Ga2Te2IBr (Cm, #8) | r2SCAN+rVV10 shifted to the HSE06 gap | calculated onset above band gap: 0.43 eV | onset of direct absorption at 10 per μm: 3.16 eV | direct absorption at 589 nm: 0.79 per μm | efficiency of an ideal solar cell 0.5 μm thick by direct absorption: 14.2 %